ωB97M-V/SMD//B3LYP-D4 run on NH3-mediated hydrolytic cleavage of the Si–Si bond of the silicon model cluster SiH2(OH)-SiH3 in water, 3 additional explicit H₂O, etchant at 1 mol L⁻¹, associative reaction path (remark: this method missed its lab check) finished: ΔE_elec of the reactant complex vs. separated reactants = -40.4 kJ/mol, ΔEel(separated reactants → TS1, Si–O formation + H transfer) = -5.7 kJ/mol, ΔEel (separated reactants → INT1 adduct) = -19.9 kJ/mol, relative electronic energy of TS2 (Si–Si scission, separated reactants = 0) = -7.7 kJ/mol, ΔE_elec of INT2 (bond broken, new group on the center) vs. separated reactants = -34.8 kJ/mol, ΔE(TS3, H transfer) relative to isolated reactants = -25.0 kJ/mol
LAK + Landauer transport run on substitutional P on the Al site at the Σ5(210)[001] symmetric tilt grain boundary of CsCl-type RuAl, number of solute atoms per unit GB area = 2.51 nm⁻² (remark: the same calculation in r2SCAN missed its lab check on pure metals' clean boundaries; may not be converged) finished: excess specific resistance relative to the clean boundary = 0.53 fΩ m², areal resistance = 2.48 fΩ m², mean electron reflection probability = 76.7 %, Landauer conductance per unit cross-sectional area = 0.3096 ×10¹⁵ S/m²
ωB97M-V//ωB97X-D3(BJ) run on product complex (PC) for the ligand exchange Mo(CH3)2F4(g) + Al(CH3)3(g) → Mo(CH3)3F3(g) + Al(CH3)2F(g), spin singlet (remark: not checked against measurements) finished: enthalpy at 298 K with respect to the infinitely separated reactants = -220.1 kJ/mol
r2SCAN+rVV10 run on initially clean Ge(100)-p(2×2) with buckled dimers after adsorption of 3.1 I atoms per nm², reaction 1/2 I2(g) → I(surface), 1.28 nm² slab cell (remark: this method missed its lab check on metals) finished: integral reaction energy at this coverage, averaged from zero coverage = -1.68 eV, coverage-averaged reaction energy, 1.6 nm⁻² → this coverage = -1.68 eV